Calculated properties

Ca<sub>2</sub>Hg<sub>3</sub>Cu<sub>2</sub> (C2/m); r²SCAN-L (remark: doubtful: it includes the strain energy of another functional's geometry); ΔH<sub>f</sub> -0.2 eV per atom
NbMn3Ga2C2 (P3m1), spins ferromagnetic; r²SCAN; electronic DOS in a window of about ±0.4 eV centered on the Fermi energy 0.429 states/eV per atom; spin polarisation of the electronic states near the Fermi level -20.05 %; maximum spin magnetic moment on a single atom 2.508 μB
Fe<sub>2</sub>Ni<sub>9</sub>Pb (P4/mmm), in the Fe<sub>2</sub>Ni<sub>9</sub>Ge lattice; r²SCAN; net magnetic moment μ 0.9 μB/atom
Li2MgBr4 (Cmmm); r²SCAN; mean atomic volume 23 Å³/atom
Au4Zn2Al (I4/mmm), +0.8% biaxial strain in the (001) plane; r²SCAN; mean atomic volume 17 Å³/atom
PdCo<sub>2</sub>Pt<sub>5</sub>Ni<sub>2</sub> (P2/m), under uniaxial strain of +1% in the [100] direction; HSE; mean atomic volume 14 Å³/atom
RbKNaAs (P6<sub>3</sub>mc); GGA-PBEsol; B<sub>0</sub> 16 GPa
Cr2AuN (Pmmn); optB86b-vdW (remark: not the ground state; doubtful); calculated E<sub>gap</sub> 0.0 eV
Sc<sub>6</sub>Co<sub>2</sub>Ru<sub>3</sub> (Immm); r²SCAN; ρ 6.090 g cm⁻³; average nearest-neighbor distance ⟨d<sub>NN</sub>⟩ 2.688 Å; a 4.487 Å; b-axis lattice constant 6.275 Å; lattice parameter c 13.38 Å; ⟨d<sub>NN</sub>⟩ (Co site, 8-fold coordination) 2.730 Å
Mg2CdZnS4 (P3m1), P3m1 order with 10% unlike pairs; r²SCAN; E<sub>rel</sub> (reference: P3m1 ordering, 20% unlike pairs) -0.068 meV per atom
NaNCO (R3m); GW (G₀W₀@r²SCAN); calculated E<sub>gap</sub> 7.9 eV
Cu<sub>8</sub>Ru (I4/mmm); GGA-PBEsol (remark: without LO-TO splitting); highest Γ-point phonon frequency 239 1/cm
In<sub>7</sub>GaN<sub>5</sub>Sb<sub>3</sub> (R3m); HSE; calculated E<sub>gap</sub> 0.0 eV
SnHg<sub>3</sub>S<sub>4</sub> (Pmm2); r²SCAN; reciprocal of the direction-averaged inverse hole effective mass 1.340 m0
B11 TiAu (P4/nmm), (001)-plane biaxial strain: +2%, cell clamped out of plane; LDA+SOC; electronic DOS in a window of about ±0.2 eV centered on the Fermi energy 0.581 states/eV per atom; ⟨v<sub>F</sub>⟩ 3.616 10⁵ m/s
AuS2Cl (C2221), -0.5% uniaxial strain along [100]; r²SCAN+D3(BJ); reciprocal of the direction-averaged inverse hole effective mass 0.762 m0; optical transition energy (median) 2.479 eV; E<sub>strained</sub> − E<sub>unstrained</sub> 0.245 meV per atom; tension-positive uniaxial stress -0.576 GPa